Calculations on monoclinic ordered CdS0.75Te0.25 (Cm) (-0.5% uniaxial strain parallel to [100]) with HSE yield a wavenumber of the lowest-lying optical phonon at the Brillouin zone centre (negative if imaginary) of 34.42 cm-1.
With PET-OMAD-S (machine-learned potential), we obtain for InGa2Al3As4Sb2 (Cm) (+3% uniaxial strain along [100]) a wavenumber of the lowest-lying optical phonon at the Brillouin zone centre (negative if imaginary) of 41.30 cm-1.
Calculations on cubic TiNiCuAl (F-43m) (biaxially strained by +1% in the (001) plane, cell otherwise fixed) with MACE-MPA-0 (machine-learned potential) yield a wavenumber of the lowest-lying optical phonon at the Brillouin zone centre (negative if imaginary) of 110.6 cm-1.
Calculations on cubic CuSn2 (Fm-3m) with vdW-DF-cx yield a wavenumber of the lowest-lying optical phonon at the Brillouin zone centre (negative if imaginary) of 115.0 cm-1.
With r²SCAN, we obtain for rhombohedral In5N4Sb (R3m) a wavenumber of the lowest-lying optical phonon at the Brillouin zone centre (negative if imaginary) of 19.31 cm-1.
With GGA-PBEsol, we obtain for orthorhombic ScGaO3 (Pcca) a wavenumber of the lowest-lying optical phonon at the Brillouin zone centre (negative if imaginary) of 85.21 cm-1, an orientationally averaged electronic relative permittivity εr,∞ of 4.426 and a directionally averaged long-wavelength refractive index of 2.104.
Calculations on rhombohedral YLiAu4 (R3m) with GGA-PBEsol yield a wavenumber of the lowest-lying optical phonon at the Brillouin zone centre (negative if imaginary) of 44.84 cm-1, a phonon-limited in-plane resistivity ρab at room temperature of 53.07 uOhm cm, a phonon-limited resistivity along the c axis at room temperature of 130.3 uOhm cm, an EPC constant λ of 0.444 and a mean free path le of conduction electrons at room temperature of 3.969 nm.
Calculations on hexagonal Hf3ZrNb2N6 (P-6m2) with MACE-MPA-0 (machine-learned potential) yield a wavenumber of the lowest-lying optical phonon at the Brillouin zone centre (negative if imaginary) of 68.68 cm-1.